DFT results

Crystal & System & Method & Remark & Result \\
\hline
the reaction CH3CH2OH* → CH2CH2OH* + H* on Ru(0001) precovered with 2.9 PF3 per nm² & 1.02 nm² cell & harmonic transition-state theory on optB88-vdW//rev-vdW-DF2 & the same calculation in rev-vdW-DF2 missed its lab check on clean surfaces' barriers & log10 of the forward rate constant in s⁻¹ (200 °C) 5.9; log10 of the forward rate constant in s⁻¹ (300 °C) 7.0; log10 of the forward rate constant in s⁻¹ (400 °C) 7.8; log10 of the backward rate constant in s⁻¹ (300 °C, per site at unit coverages) 6.6 \\
the reaction (CH3)3CNH2* → (CH3)3CNH* + H* on Mo(110) precovered with 5.3 I per nm² & 1.12 nm² cell & harmonic transition-state theory on RPBE//rev-vdW-DF2 & the layer rearranges into a higher form than its reference, and a lower one may exist; may be too fast, as any rise to the separated fragments isn't counted; the reactant is unbound in this method, so this means little & log10 of the forward rate constant in s⁻¹ (200 °C) 2.7; log10 of the forward rate constant in s⁻¹ (300 °C) 4.5; log10 of the forward rate constant in s⁻¹ (400 °C) 5.8 \\
the reaction Ir(cyclo[C(CHCH3)CHCHCHCH])* → Ir* + cyclo[C(CHCH3)CHCHCHCH]* on Ir(211) & - & harmonic transition-state theory on rev-vdW-DF2 & this method missed its lab check on barriers; an adsorbate's ring lies on the surface, and has nearly left its metal; the saddle has no imaginary mode on a rigid slab & log10 of the forward rate constant in s⁻¹ (200 °C) 2.6; log10 of the forward rate constant in s⁻¹ (300 °C) 4.4; log10 of the forward rate constant in s⁻¹ (400 °C) 5.7 \\
reaction Rh(EtCp)(cod)* → Rh(cyclo[CH2CH2CHCHCH2CHCHCH])(EtCp)* + H* on Rh(211) precovered with 7.9 NH per nm² & 1.78 nm² cell, cod: 1,5-cyclooctadiene & harmonic transition-state theory on r2SCAN+rVV10//rev-vdW-DF2 & the same calculation in rev-vdW-DF2 missed its lab check on clean surfaces' barriers; the slab's lower magnetic state isn't used; may be too fast, as any rise to the separated fragments isn't counted & log10 of the forward rate constant in s⁻¹ (200 °C) 4.1; log10 of the forward rate constant in s⁻¹ (300 °C) 5.6; log10 of the forward rate constant in s⁻¹ (400 °C) 6.6 \\